DFT results

K2GaH5 in P4/mmm, tetragonal
functional: PET-MAD-S 1.6+D3(BJ) (machine-learned potential)
Hill shear modulus: 13.35 GPa
E_VRH: 32.46 GPa
elastic constant C11: 37.56 GPa
elastic constant C12: -2.37 GPa
elastic constant C13: 13.62 GPa
elastic constant C33: 62.57 GPa

LaYO4 in P1, triclinic, biaxial ε_∥ = +1.5%, (010) plane
functional: HSE06
computed E_gap: 4.35 eV

ZnInAl in P4/nmm, tetragonal
functional: PBEsol
remark: doubtful
N(E) within ~0.4 eV of E_F: 0.328 states/eV per atom

BaRaCaWO6 in F-43m, cubic
functional: PBEsol+D3(BJ)
effective mass of electrons: 0.75 m_e

LiVTe2 in P63/mmc, hexagonal, biaxial ε_∥ = +2%, (0001) plane
functional: LDA
strain energy: 6.107 meV atom⁻¹
average in-plane stress (tensile positive): 2.374 GPa

Ca2Zn3Se5 in R3m
functional: PBEsol
effective mass of electrons: 0.14 m_e

Au3Cu in Pm-3m, cubic, -3% [111] uniaxial strain
functional: EAM (force field)
lowest zone-centre optic mode frequency (negative when imaginary): 80.33 cm⁻¹

Ba2Ir2CoRhB4 in C222, orthorhombic
functional: MACE-MPA-0 (machine-learned potential)
bulk elastic modulus: 82 GPa